First-principles data

1. Al(C2H5)I adsorbed on Al/Cu-terminated θ-CuAl2(101): rev-vdW-DF2 d(Al_ads–Cu_surf), shortest 2.36 Å, shortest adsorbate-surface Al-Al bond length 2.80 Å, d(I_ads–Al_surf), shortest 2.98 Å, d(Al–C) in the adsorbate 1.97 Å, d(C–H) in the adsorbate 1.10 Å, length of the C–C bond in the adsorbed state 1.53 Å